Calculated properties

Calculations on the reaction Ru(acac)3* → Ru(acac)2* + acac* on Ru(0001) precovered with 5.0 H per nm² (1.59 nm² cell, acac: acetylacetonate) with RPBE//rev-vdW-DF2 (remark: the search may have missed a lower arrangement of the layer; any barrier to entering the layer is left out; DFT didn't follow the whole path) yield an energy of the transition state relative to the gas-phase reactant of 1.60 eV.